formula; symmetry; case; functional; Debye temperature ΘD from the average sound velocity [K]
VMo; No. 123; superlattice with a 3 + 3 repeat; DFT (PBEsol); 413.7
Si3Ge2Sn; No. 119; -; vdW-DF3-opt2; 386.8